transition-state theory on HSE06-D3(BJ)//r2SCAN+rVV10 run on amorphous SiO2 with 4.1 OH per 100 Å² of surface, pinacolborane adsorbed, 1.45 nm² supercell, gas pressure 10 Pa (remark: not checked against measurements; one patch of a glass that a learned potential made; the slab has a lower form) finished: lg θeq for molecular adsorption at 250 °C, with no reactions considered = -3.7
transition-state theory on rev-vdW-DF2//r2SCAN+rVV10 run on bare ruthenium(0001), (cyclopentadienyl)tris(dimethylamido)hafnium adsorbed on a full inhibitor layer of aniline (bound by aniline → C6H6N* + ½ H2; 1.9 per nm²), 1.57 nm² supercell, gas pressure 10 Pa (remark: not checked against measurements; with estimated vibrations) finished: lg θeq for molecular adsorption at 250 °C, with no reactions considered = -7.1
transition-state theory on optB88-vdW//r2SCAN+rVV10 run on O-precovered W(110) (θ = 0.5 ML, threefold hollows, 2×1 structure), aniline adsorbed, 1.13 nm² supercell, gas pressure 10 Pa (remark: not checked against measurements) finished: lg θeq for molecular adsorption at 250 °C, with no reactions considered = -2.3
transition-state theory on optB88-vdW//r2SCAN+rVV10 run on bare cobalt(0001), bis(ethylcyclopentadienyl)ruthenium adsorbed on a full inhibitor layer of 3-hexyne (bound by hexyne → C6H9* + ½ H2; 3.4 per nm²), 1.47 nm² supercell, gas pressure 10 Pa (remark: not checked against measurements; with estimated vibrations) finished: lg θeq for molecular adsorption at 250 °C, with no reactions considered = -6.5
transition-state theory on ωB97M-V//r2SCAN+rVV10 run on amorphous Si3N4 with 4.3 NH2 and 4.3 NH per 100 Å² of surface, tetrakis(ethylmethylamido)hafnium adsorbed on a full inhibitor layer of acetic acid (bound by AcOH + NH2* → C2H3O2* + NH3; 4.3 per nm²), 1.16 nm² supercell, gas pressure 10 Pa (remark: not checked against measurements; crowded by its periodic images; one patch of a glass that a learned potential made; the slab has a lower form; with estimated vibrations) finished: lg θeq for molecular adsorption at 250 °C, with no reactions considered = -6.7
transition-state theory on r2SCAN+rVV10 run on bare copper(111), MoO2Cl2 adsorbed, 0.88 nm² supercell, gas pressure 10 Pa finished: lg θeq for molecular adsorption at 250 °C, with no reactions considered = -0.1
transition-state theory on optB88-vdW//r2SCAN+rVV10 run on amorphous Al2O3 with 7.2 OH per 100 Å² of surface, MoOF4 adsorbed on a full inhibitor layer of aniline (bound by aniline + OH* → C6H6N* + H2O; 4.5 per nm²), less one molecule per cell,, 1.11 nm² supercell, gas pressure 10 Pa (remark: not checked against measurements; one patch of a glass that a learned potential made; the adsorbed precursor has a lower state, perhaps behind a barrier; the slab has a lower form; with estimated vibrations) finished: lg θeq for molecular adsorption at 400 °C, with no reactions considered = -5.4
transition-state theory on r2SCAN+rVV10 run on m-ZrO2(-111) hydroxylated with 4.5 bridging OH nm⁻², bis(ethylcyclopentadienyl)ruthenium adsorbed on a full inhibitor layer of butanethiol (bound by BuSH + OH* → C4H9S* + H2O; 3.0 per nm²), 1.33 nm² supercell, gas pressure 10 Pa (remark: not checked against measurements; with estimated vibrations) finished: lg θeq for molecular adsorption at 250 °C, with no reactions considered = -6.6
transition-state theory on r2SCAN+rVV10 run on bare TiN(100) surface, (cyclopentadienyl)trimethoxohafnium adsorbed, 1.16 nm² supercell, gas pressure 10 Pa (remark: not checked against measurements; crowded by its periodic images) finished: lg θeq for molecular adsorption at 250 °C, with no reactions considered = 0.0
transition-state theory on r2SCAN+rVV10 run on bare molybdenum(110), MoO2Cl2 adsorbed on a full inhibitor layer of 3-hexyne (bound by hexyne → C6H9* + ½ H2; 3.3 per nm²), 1.54 nm² supercell, gas pressure 10 Pa (remark: not checked against measurements; the adsorbed precursor is ionized, so this holds only at about one per cell; with estimated vibrations) finished: lg θeq for molecular adsorption at 400 °C, with no reactions considered = -8.3
transition-state theory on ωB97M-V//r2SCAN+rVV10 run on amorphous HfO2 with 6.7 OH per 100 Å² of surface, HfCl4 adsorbed on a full inhibitor layer of trimethoxy(phenyl)silane (bound by SiPh(OMe)3 + H* → SiC8H11O2* + CH4O; 2.5 per nm²), less one molecule per cell,, 1.19 nm² supercell, gas pressure 10 Pa (remark: not checked against measurements; one patch of a glass that a learned potential made; the reference layer relaxed to a lower form; with estimated vibrations) finished: lg θeq for molecular adsorption at 250 °C, with no reactions considered = 0.0